Simulation summary

* bare TiN(100) versus amorphous SiO2 with 4.1 OH per nm², initial uptake of WF6 with no inhibitor, precursor at 10 Pa: transition-state theory on optB88-vdW//r2SCAN+rVV10 (no better than guessing on published processes) (remark: r2SCAN+rVV10 missed its lab check on sticking probabilities; first steps on ideal surfaces, not a film's selectivity; one patch of a glass that a learned potential made; the slab has a lower form; this approach missed its lab check on selectivity; uptake on TiN(100) may be too high) decades of uptake selectivity, TiN(100) over SiO2, at 250 °C 6.3, decades of uptake selectivity, TiN(100) over SiO2, at 400 °C 6.0, decades of uptake selectivity, TiN(100) over SiO2, at 550 °C 5.8